| Crystal | Case | Theory | d_Ge-H (new bond, product) [Å] |
|---|---|---|---|
| Ge(110), with one F on each top Ge atom | etch step (*Ge)(*GeF)GeF2 + H(g) → (*GeF)GeHF2 + *Ge• (H• breaking the Ge-Ge back bond; once the site has reacted with 1 F2), 1.36 nm² cell | r²SCAN+rVV10 | 1.51 |